With ωB97M-V/SMD//B3LYP-D4 with no outer waters, we obtain for aqueous [Sr(C6H4O2)(OH)(H2O)6]⁻ (distorted capped square antiprismatic, singlet, ligand bound by 2 phenolic O; ligand, in any protonation state: catecholate) a Sr charge in Knizia's intrinsic atomic orbital scheme of 1.79 e, an IAO charge on the catecholate ligand of -1.65 e, an average intrinsic atomic orbital (IAO) charge per coordinated water molecule of -0.07 e, an IAO partial charge of the OH ligand of -0.70 e and a net atomic charge of the most positive H from IAO population analysis of 0.420 e.